formula  space group  method  remark  result
AgCu4U  F-43m  r2SCAN  not the ground state; doubtful  heat of formation 0.04 eV atom⁻¹
CI2Y2  P-3m1  HSE12s  -  calculated E_gap 1.16 eV
Cd2Se3Te2Zn3  R3m  HSE06  -  unit-cell parameter a 4.270 Å; c-axis lattice parameter 52.74 Å; mass density 5.463 g/cm³; avg. NN distance rNN 2.581 Å; shortest center-to-vertex distance in the Se coordination polyhedron 2.463 Å; largest Se–ligand distance in the first coordination shell 2.659 Å
BaNbO6Sr2  C2/m  rev-vdW-DF2  -  average DOS within approximately ±0.2 eV of the Fermi level 1.020 states/eV per atom